DFT results

- monoclinic Pd3La2Ge2 in C2/m: r²SCAN (remark: metallic, and in good metals electrons carry most of the heat) Pugh's ratio B/G 2.92, speed of longitudinal sound waves 4.08 km/s, transverse elastic wave velocity vt 1.98 km/s, average elastic wave velocity vm 2.22 km/s, TD 241 K, minimum lattice thermal conductivity 0.59 W/mK
- monoclinic SnCuSbSe3 in P21/m: r2SCAN+rVV10 principal EFG component Vzz at the Cu site -1.16 ×10²¹ V/m², quadrupole asymmetry parameter for copper 0.05, size of the Cu NMR quadrupolar coupling CQ 6.18 MHz, max. NQR freq. (Cu) 3.09 MHz, principal EFG component Vzz at the Sn site 4.09 ×10²¹ V/m², quadrupole asymmetry parameter for tin 0.02
- hexagonal Ga3RhTi2 in P63/mmc: r²SCAN bulk elastic modulus 135 GPa
- monoclinic U2TlLi3Se6 in C2/m: HSE06 calculated Eg (direct) 1.12 eV